Simulation summary

Crystal & Symmetry & Method & Result \\
\hline
PbAmI4 & C2/m & r2SCAN+rVV10 & minimum Am–I interatomic distance 3.22 angstrom; minimum Pb–I interatomic distance 3.24 angstrom \\
Ag2SF & Imma, orthorhombic & r2SCAN & minimum Ag–F interatomic distance 2.28 angstrom; minimum Ag–S interatomic distance 2.51 angstrom \\
cesium uranium iridium sulfide CsUIrS3 & Cmcm, orthorhombic & r2SCAN+rVV10 & minimum Ir–S interatomic distance 2.30 angstrom; minimum U–S interatomic distance 2.69 angstrom; minimum Cs–S interatomic distance 3.44 angstrom \\
RbBiTeSe & R3m, rhombohedral & r2SCAN+rVV10 & minimum Bi–Se interatomic distance 3.00 angstrom; minimum Bi–Te interatomic distance 3.12 angstrom; minimum Rb–Se interatomic distance 3.45 angstrom \\
RbKNbBr6 & P-31c & r2SCAN+rVV10 & minimum Nb–Br interatomic distance 2.58 angstrom; minimum K–Br interatomic distance 3.26 angstrom; minimum Rb–Br interatomic distance 3.37 angstrom \\
C13H11NSSe & P-1, triclinic & r2SCAN+rVV10 & minimum C–H interatomic distance 1.08 angstrom; dNN(C–C) 1.21 angstrom; minimum C–N interatomic distance 1.31 angstrom; minimum C–S interatomic distance 1.75 angstrom; minimum C–Se interatomic distance 1.92 angstrom \\
magnesium scandium sulfide MgSc6S8 & Fm-3m, cubic & r2SCAN & minimum Mg–S interatomic distance 2.57 angstrom; minimum Sc–S interatomic distance 2.60 angstrom \\
vanadium iron germanide V2FeGe & P2_1/m, monoclinic & r2SCAN & minimum V–Fe interatomic distance 2.39 angstrom; minimum V–Ge interatomic distance 2.54 angstrom \\